When gaseous Pb(OH)3 (name: trihydroxolead) is calculated with ωB97X-D3(BJ), the Pb Hirshfeld charge is 0.66 e, the Hirshfeld group charge of each hydroxido ligand is -0.22 e, the Hirshfeld ρs(Pb) is 0.39 and the net Hirshfeld spin on each coordinated OH group is 0.20. We ran ωB97X-D3(BJ) on gaseous PbBr⁻ (triplet, anion of: lead monobromide) and found that its Pb Hirshfeld charge is -0.50 e, its Br Hirshfeld charge is -0.50 e, its Hirshfeld ρs(Pb) is 1.90 and its Hirshfeld ρs(Br) is 0.10. When gaseous PbMe4⁺ (doublet, cation of: tetramethyllead) is calculated with ωB97X-D3(BJ), the Pb Hirshfeld charge is 0.68 e, the minimum Hirshfeld partial charge on any one CH3 ligand is 0.02 e, the most positive Hirshfeld partial charge among the CH3 ligands is 0.25 e, the Hirshfeld ρs(Pb) is 0.16, the minimum Hirshfeld spin population on a single methyl ligand is 0.02 and the highest Hirshfeld spin population among the methyl ligands is 0.78.